Simulation summary

non-polar orthorhombic (Pbcn) HfO2 with Y on 6.25% of the cation sites and V on 6.25% of the cation sites, stress-free, one quasi-random Hf28Y2V2O64 cell / r2SCAN+rVV10 / ECN(Y) 5.8 / average bond length lav of Y 2.220 Å / ECN(Hf) 5.7 / average bond length lav of Hf 2.075 Å / ECN(V) 4.7 / average bond length lav of V 1.835 Å